* Zn(OH)(H2O)2-OSn(OH)3 + OH⁻ reaction in water (Zn-O cleavage, cluster model of In, Ga, Zn or Sn oxide, e.g. IGZO, ITO), reactants plus 3 explicit H2O, etchant conc. 1 M, hydrolysis route: ωB97M-V/SMD//B3LYP-D4 (remark: this method missed its lab check; the change with temperature is unreliable; the metal has fewer neighbors than in many solids, so may react far more easily than its film; the metal may hold too few waters; ωB97M-V's barriers on metals are below measured ones; forms with a further bridge, which can be much lower, were left out) overall free-energy barrier ΔG‡ (80 °C, largest climb from the reactants or any earlier minimum) 60.8 kJ mol⁻¹, log10 of the Eyring rate constant per bond (s⁻¹) at 80 °C and 1 M etchant 3.9
* the aqueous cleavage of the B-N bond of B(OH)2-NHBH2 (a cluster model of boron nitride) by HF2⁻, 3 further explicit waters, etchant at 1 mol/L, associative path: ωB97M-V/SMD//B3LYP-D4 (remark: this method missed its lab check; the change with temperature is unreliable) overall free-energy barrier ΔG‡ (80 °C, largest climb from the reactants or any earlier minimum) 74.7 kJ mol⁻¹, log10 of the Eyring rate constant per bond (s⁻¹) at 80 °C and 1 M etchant 1.8
* B-O bond-breaking reaction of water with the borosilicate glass model B(OH)2-OSi(OH)3 in aqueous solution (aided by HF), 3 extra explicit H2O, [etchant] = 1 M, associative pathway: ωB97M-V/SMD//B3LYP-D4 (remark: this method missed its lab check; the change with temperature is unreliable) overall free-energy barrier ΔG‡ (80 °C, largest climb from the reactants or any earlier minimum) 67.3 kJ mol⁻¹, log10 of the Eyring rate constant per bond (s⁻¹) at 80 °C and 1 M etchant 2.9
* aqueous Si–O bond cleavage in the low-k SiCOH model cluster Si(CH3)(OH)2–OSiH3 by H2O with the assistance of ethylenediamine, 3 extra explicit H2O, [etchant] = 1 M, associative pathway: ωB97M-V/SMD//B3LYP-D4 (remark: this method missed its lab check; the change with temperature is unreliable) overall free-energy barrier ΔG‡ (80 °C, largest climb from the reactants or any earlier minimum) 72.4 kJ mol⁻¹, log10 of the Eyring rate constant per bond (s⁻¹) at 80 °C and 1 M etchant 2.2
* aqueous oxidation of the Si-B bond of SiH2(OH)-BH3⁻ (a cluster model of boron-doped silicon) by peracetic acid, microsolvated by 3 additional waters, 1 mol/L etchant, concerted oxidation: ωB97M-V/SMD//B3LYP-D4 (remark: this method missed its lab check; the change with temperature is unreliable) overall free-energy barrier ΔG‡ (80 °C, largest climb from the reactants or any earlier minimum) 116.9 kJ mol⁻¹, log10 of the Eyring rate constant per bond (s⁻¹) at 80 °C and 1 M etchant -4.4
* cleavage of the Al–O bond by aqueous F⁻ in the Al(OH)F(H2O)-OAl(OH)2(H2O) cluster model of Al2O3, explicit solvation by 3 further H2O, 1 mol dm⁻³ etchant, mechanism in which the metal first coordinates the new ligand: ωB97M-V/SMD//B3LYP-D4 (remark: this method missed its lab check; the change with temperature is unreliable; the metal has fewer neighbors than in many solids, so may react far more easily than its film; the metal may hold too few waters; ωB97M-V's barriers on metals are below measured ones; forms with a further bridge, which can be much lower, were left out) overall free-energy barrier ΔG‡ (80 °C, largest climb from the reactants or any earlier minimum) 27.7 kJ mol⁻¹, log10 of the Eyring rate constant per bond (s⁻¹) at 80 °C and 1 M etchant 8.8
* aqueous cleavage of the Si-O bond of Si(OH)3-OH by OH⁻, 3 extra explicit H2O, [etchant] = 1 M, associative pathway: ωB97M-V/SMD//B3LYP-D4 (remark: this method missed its lab check; the change with temperature is unreliable) overall free-energy barrier ΔG‡ (80 °C, largest climb from the reactants or any earlier minimum) 51.7 kJ mol⁻¹, log10 of the Eyring rate constant per bond (s⁻¹) at 80 °C and 1 M etchant 5.2
* cleavage of the Si–Si bond in the Si cluster model Si(SiH3)2(OH)-SiH3 by aqueous HF2⁻, 3 extra explicit H2O, [etchant] = 1 M, associative pathway: ωB97M-V/SMD//B3LYP-D4 (remark: this method missed its lab check; the change with temperature is unreliable; rough, as its top isn't a saddle) overall free-energy barrier ΔG‡ (80 °C, largest climb from the reactants or any earlier minimum) 84.7 kJ mol⁻¹, log10 of the Eyring rate constant per bond (s⁻¹) at 80 °C and 1 M etchant 0.3
* Si–Si bond breaking by HF attack on Si(OH)F2-SiH3 in water (cluster model for Si), 3 extra explicit H2O, [etchant] = 1 M, associative pathway: ωB97M-V/SMD//B3LYP-D4 (remark: this method missed its lab check; the change with temperature is unreliable) overall free-energy barrier ΔG‡ (80 °C, largest climb from the reactants or any earlier minimum) 105.9 kJ mol⁻¹, log10 of the Eyring rate constant per bond (s⁻¹) at 80 °C and 1 M etchant -2.8
* aqueous cleavage of the Si-N bond of Si(OH)2-NH in the ring Si(OH)2NH(SiH2NH) (a cluster model of silicon nitride) by HF with H3O⁺, associative mechanism, 3 additional explicit waters, preformed etchant complex at 1 mol/L: ωB97M-V/SMD//B3LYP-D4 (remark: this method missed its lab check; the change with temperature is unreliable; ωB97M-V's Si-N barriers are far below those from measured etch rates) Gibbs energy of activation at 80 °C taken as the largest increase from the reactants or any preceding minimum on or off the reaction path 9.7 kJ mol⁻¹, log10 of the Eyring rate constant per bond (s⁻¹) at 80 °C and 1 M preassociated etchant 11.4
* the aqueous cleavage of the Si-N bond of Si(OH)3-NH2 (a cluster model of silicon nitride) by HF with H3PO4, 3 further explicit waters, etchant at 1 mol/L, its parts already together, associative path: ωB97M-V/SMD//B3LYP-D4 (remark: this method missed its lab check; the change with temperature is unreliable; ωB97M-V's Si-N barriers are far below those from measured etch rates) overall free-energy barrier ΔG‡ (80 °C, largest climb from the reactants or any earlier minimum) 23.8 kJ mol⁻¹, log10 of the Eyring rate constant per bond (s⁻¹) at 80 °C and 1 M preassociated etchant 9.3, overall free-energy barrier ΔG‡ (160 °C, largest climb from the reactants or any earlier minimum) 29.8 kJ mol⁻¹, log10 of the Eyring rate constant per bond (s⁻¹) at 160 °C and 1 M preassociated etchant 9.4
* Ge–H bond oxidation in Ge(GeH3)2F-H (germanium cluster model) by aqueous H2O2, multistep oxidation in 1 M etchant with 3 extra explicit solvent waters: ωB97M-V/SMD//B3LYP-D4 (remark: this method missed its lab check; the change with temperature is unreliable; probably too high, as this functional overestimates saddles with a long O-O bond; ωB97M-V's barriers for Ge and SiGe are far above those from measured etch rates) overall free-energy barrier ΔG‡ (80 °C, largest climb from the reactants or any earlier minimum) 154.7 kJ mol⁻¹, log10 of the Eyring rate constant per bond (s⁻¹) at 80 °C and 1 M etchant -10.0
* aqueous cleavage of the Si-Cl bond of Si(OSiH3)2(OH)-Cl (a cluster model of SiO2 with leftover Cl) by water, extra explicit H2O: 3, medium: pure water, mechanism: associative: ωB97M-V/SMD//B3LYP-D4 (remark: this method missed its lab check; the change with temperature is unreliable) overall free-energy barrier ΔG‡ (80 °C, largest climb from the reactants or any earlier minimum) 51.0 kJ mol⁻¹, decadic logarithm of the Eyring–Polanyi rate per bond in s⁻¹ at 80 °C in neat water 5.3, overall free-energy barrier ΔG‡ (160 °C, largest climb from the reactants or any earlier minimum) 64.3 kJ mol⁻¹, decadic logarithm of the Eyring–Polanyi rate per bond in s⁻¹ at 160 °C in neat water 5.2
* aqueous oxidation of the Ge-Ge bond of Ge(GeH3)(SiH3)(OH)-GeH3 (a cluster model of SiGe) by peracetic acid, microsolvated by 3 additional waters, 1 mol/L etchant, concerted oxidation: ωB97M-V/SMD//B3LYP-D4 (remark: this method missed its lab check; the change with temperature is unreliable; B3LYP-D4 and ωB97M-V disagree, so the saddle may be misplaced; probably too high, as this functional overestimates saddles with a long O-O bond; ωB97M-V's barriers for Ge and SiGe are far above those from measured etch rates) overall free-energy barrier ΔG‡ (80 °C, largest climb from the reactants or any earlier minimum) 142.3 kJ mol⁻¹, log10 of the Eyring rate constant per bond (s⁻¹) at 80 °C and 1 M etchant -8.2
* aqueous cleavage of the Si-O bond of Si((CH2)3NH2)(OH)2-OSiH3 (a cluster model of a low-k film or a silane's monolayer) by HF with H3O⁺, associative mechanism, 3 additional explicit waters, preformed etchant complex at 1 mol/L: ωB97M-V/SMD//B3LYP-D4 (remark: this method missed its lab check; the change with temperature is unreliable) overall free-energy barrier ΔG‡ (80 °C, largest climb from the reactants or any earlier minimum) 44.9 kJ mol⁻¹, log10 of the Eyring rate constant per bond (s⁻¹) at 80 °C and 1 M preassociated etchant 6.2
* aqueous reaction Si(NHSiH3)3-NH2 + H2F3⁻ (Si–N scission, SiN_x cluster model), 3 extra explicit H2O, [etchant] = 1 M, associative pathway: ωB97M-V/SMD//B3LYP-D4 (remark: this method missed its lab check; the change with temperature is unreliable; ωB97M-V's Si-N barriers are far below those from measured etch rates) overall free-energy barrier ΔG‡ (80 °C, largest climb from the reactants or any earlier minimum) 30.2 kJ mol⁻¹, log10 of the Eyring rate constant per bond (s⁻¹) at 80 °C and 1 M etchant 8.4